DFT results

Within r2SCAN, the Fe–Si antisite pair in triiron silicide (Fe₃Si) (space group Fm3̄m) (charge: 0) is found to have an energy to exchange two nearby atoms of 0.88 eV. The Ni–Zr antisite pair in CuAl2-type Zr₂Ni (charge: 0) was studied in r2SCAN, where its energy to exchange two nearby atoms equals 1.93 eV. The Ca–Hf antisite pair in Ca₂Hf₇O₁₆ (space group R3̄) (charge: 0) was studied in r2SCAN, where its energy to exchange two nearby atoms equals 1.73 eV. The As–Sb antisite pair in Sb₂AsS₂ (space group C2/m) (charge: 0) was studied in r2SCAN+rVV10, where its energy to exchange two nearby atoms equals 0.29 eV.